## hydroxyl-covered monoclinic HfO2(-111) with OH densities of 2.3 nm⁻² (terminal) and 2.3 nm⁻² (bridging), surface Hf atom (bonded to 6 O, and to Cl of the adsorbate; 1.5 Å below the adsorbate-free surface's top heavy atom; one of 2 alike) beside reacted WCl6 (split into Cl5W (on Hf and O) and Cl (on Hf)), coverage 0.76 per nm²
r²SCAN on r²SCAN+rVV10 geometries results
remark: other products may be lower
Bader charge of Hf (ground state): 2.65 e
Bader charge of Hf (with the core hole, counting its charge): 2.77 e
range of the initial-state Hf 4f7/2 shifts over the like atoms (highest less lowest): 0.19 eV